First-principles data

DFT (r2SCAN) predicts that Sb at the Σ3 (111)[1-10] symmetric tilt grain boundary in bcc Mo (substituting on the most compressed Mo site, one solute atom per 0.69 nm²) (remark: this method missed its lab check) has a solute binding energy relative to a substitutional site in bulk Mo, negative if bound of -0.48 eV.